Simulation summary

orthorhombic MgZnO2 (Cmmm, orthorhombic), ε_biax = +1.5% in the (001) plane by r2SCAN → mean atomic volume 12.5 A^3/atom
orthorhombic strontium zinc oxide (Pnma, orthorhombic) by r2SCAN → ε(0) 13.1
tetragonal Pb2CdSnTe4 (P4mm, tetragonal) by TPSS (remark: doubtful: it includes the strain energy of another functional's geometry) → heat of formation -0.33 eV atom⁻¹
trigonal HfZrSnC (P-3m1, trigonal) by PBEsol (remark: without LO-TO splitting) → maximum zone-center phonon frequency (no LO-TO splitting) 591 1/cm
trigonal NiCo2Ge2 (P3m1, trigonal) by PBEsol (remark: without LO-TO splitting) → maximum zone-center phonon frequency (no LO-TO splitting) 352 1/cm
trigonal Cu3CeBi2 (P-3m1, trigonal) by PBEsol → heat of formation -0.06 eV atom⁻¹
rhombohedral Mg2Cd5STe6 (R3m, rhombohedral) by PBEsol → lowest zone-center optical phonon frequency (negative if imaginary) 16.40 1/cm
trigonal GeSi6C (P3m1, trigonal) by LDA → mean atomic volume 17.3 A^3/atom